* amorphous InGaZnO4 (cooled at 270 K/ps), O atom (bonded to 2 In and 1 Ga; 2.26 Å from the defect) at an O vacancy holding two H (charge +2; as one H on metal and a hydroxyl; the missing O was bonded to 1 In, 1 Ga and 2 Zn; nearest metals Ga at 1.8 Å, In at 2.1 Å, Zn at 2.4 Å, Zn at 2.5 Å and In at 3.5 Å): DFT-r2SCAN (remark: such values missed their lab check; a learned potential made the glass) oxygen-17 quadrupolar coupling C_Q 4.49 MHz, EFG asymmetry parameter η 0.69
* non-crystalline In–Ga–Zn oxide with [In]:[Ga]:[Zn] = 3:1:1, O atom (neighbours In at 2.01 Å (which has 5 O), In at 2.07 Å (5 O), In at 2.08 Å (6 O); 2.83 Å from the defect) at an O vacancy (charge 0; the missing O was bonded to 3 In; nearest metals In at 1.7 Å, In at 1.8 Å, In at 2.2 Å, In at 3.2 Å and Ga at 3.6 Å): HSE06 on r2SCAN geometries (remark: such values missed their lab check; a learned potential made the glass) oxygen-17 quadrupolar coupling C_Q 4.84 MHz, EFG asymmetry parameter η 0.74
* non-crystalline In–Ga–Zn oxide with [In]:[Ga]:[Zn] = 1:1:2, O atom (bonded to 1 In and 3 Zn; 2.66 Å from the defect) at an O vacancy holding one H (charge +1; as H on metal; the missing O was bonded to 2 In and 2 Zn; nearest metals In at 1.9 Å, Zn at 2.5 Å, In at 2.6 Å, Zn at 3.0 Å and Zn at 3.4 Å): LAK on r2SCAN geometries (remark: such values missed their lab check; a learned potential made the glass) oxygen-17 quadrupolar coupling C_Q 2.50 MHz
* a-In-Ga-O (cation ratio In:Ga = 2:1), O atom (bonded to 3 In; 3.41 Å from the defect) at an O vacancy (charge +2; the missing O was bonded to 3 In and 1 Ga; nearest metals Ga at 2.1 Å, In at 2.2 Å, In at 2.6 Å, In at 2.6 Å and Ga at 3.3 Å): DFT-r2SCAN (remark: such values missed their lab check; a learned potential made the glass) oxygen-17 quadrupolar coupling C_Q 5.42 MHz, EFG asymmetry parameter η 0.51